Calculations on BeZnSn<sub>2</sub>N<sub>4</sub> [I-4] with DFT-PBEsol yield an elastic Debye temperature of 511.7 K. Calculations on LaHgO6I [P312] with DFT-r2SCAN yield a formation energy of -1.34 eV/atom.